## Pm-3m YZn(100) on Pnma SrSnO3(010)
r2SCAN+rVV10 with HSE06 band edges results
remark: this method failed a lab check: a barrier's change between two metals on one substrate
electron Schottky barrier: -0.23 eV
hole Schottky barrier: 3.81 eV

## cubic MgPd (110)/InSe (0001) (P6_3/mmc) stack
r2SCAN+rVV10 with HSE06 band edges results
remark: this method failed a lab check: a barrier's change between two metals on one substrate
electron Schottky barrier: 0.00 eV
hole Schottky barrier: 1.12 eV

## LaCu2/GaP (100) metal-semiconductor junction
r2SCAN with HSE06 band edges results
remark: this method failed its lab check
electron Schottky barrier: 0.75 eV
hole Schottky barrier: 1.49 eV

## tetragonal YSi2 (001)/trigonal BaMg2As2 (10-11) stack
r2SCAN+rVV10 with HSE06 band edges results
remark: this method failed a lab check: a barrier's change between two metals on one substrate
electron Schottky barrier: 0.80 eV
hole Schottky barrier: 0.77 eV

## Pm-3m LaZn(110) on Fd-3m Si(110)
r2SCAN+rVV10 with HSE06 band edges results
remark: this method failed a lab check: a barrier's change between two metals on one substrate
electron Schottky barrier: 0.44 eV
hole Schottky barrier: 0.67 eV

## ML GaTe supported on ZrSiS
r2SCAN+rVV10 with HSE06 band edges results
remark: this method failed a lab check: a barrier's change between two contacts, against spectra
electron Schottky barrier: 1.176 eV
hole Schottky barrier: 0.946 eV

## Ni (111) in contact with ZnF2 (100) (rutile structure)
r2SCAN+rVV10 with HSE06 band edges results
electron Schottky barrier: 1.91 eV

## PtAl2/InAlAs2 (110) metal-semiconductor junction
r2SCAN with HSE06 band edges results
remark: this method failed its lab check
electron Schottky barrier: 0.52 eV
hole Schottky barrier: 0.84 eV

## RuO2/InAs (100) metal-semiconductor junction
r2SCAN with HSE06 band edges results
remark: this method failed a lab check: a barrier's change between two contacts on one III–V crystal; this method failed a lab check: a barrier's change between two nitrides or other such compounds on Si or Ge
electron Schottky barrier: -0.45 eV
hole Schottky barrier: 0.70 eV

## TaSi2/Si (100) metal-semiconductor junction, with In segregated at the interface
r2SCAN with HSE06 band edges results
remark: this method failed its lab check
electron Schottky barrier: 0.64 eV
hole Schottky barrier: 0.48 eV

## YS/Si (110) metal-semiconductor junction
r2SCAN with HSE06 band edges results
remark: this method failed its lab check
electron Schottky barrier: 0.76 eV
hole Schottky barrier: 0.35 eV

## Ti3Cu4/AlSb (110) metal-semiconductor junction
r2SCAN with HSE06 band edges results
remark: this method failed its lab check
electron Schottky barrier: 0.73 eV
hole Schottky barrier: 0.84 eV